First-principles data

compound & symmetry & case & functional & remark & result \\
\hline
CaScHf2N4 & Imma & neutral Hf vacancy (site 2 of 2), 32-atom cell & r2SCAN & - & density of states within about 0.4 eV of the Fermi level 0.094 states/eV per atom \\
MoP & P3m1 & Lu substituting for Mo, 1 in 18 & PBEsol & - & substitution energy 0.02 eV \\
Pb$_3$Zn$_2$S$_2$Te$_3$ & Cm, no. 8 & - & HSE06 & - & lattice constant a 17.42 Å; lattice constant b 4.127 Å; lattice constant c 11.17 Å; density 6.244 g/cm³; mean distance to the nearest neighbour 2.643 Å; β of the conventional cell 127.4 ° \\
CrRh$_4$ & I4/m, no. 87 & - & PBEsol & - & elastic constant C13 187.3 GPa; elastic constant C33 391.0 GPa; elastic constant C44 205.2 GPa; largest spin moment on one atom 1.530 μB; Poisson's ratio (Hill average) 0.244; longitudinal speed of sound in a polycrystal 6.357 km/s \\
Sc$_2$IrAg & P4/mmm, no. 123 & Ru incorporated on the Ir sublattice (Ru$_\text{Ir}$), 1 in every 8 substituted & r2SCAN & - & substitution energy 0.89 eV \\
Y$_3$Si & Pnma, no. 62 & (010) face, film 4.5 angstroms in thickness & HSE06 & doubtful: it includes the strain energy of another functional's geometry & surface energy 1.19 J/m2 \\
La$_3$GeN & P4/mbm, no. 127 & (100) face, film 7.0 angstroms in thickness & r2SCAN & - & theoretical band gap 0.00 eV \\
Cu$_2$InGaSe$_2$Te$_2$ & C2, no. 5 & (100) face, film 5.9 angstroms in thickness & r2SCAN & - & surface energy 0.51 J/m2 \\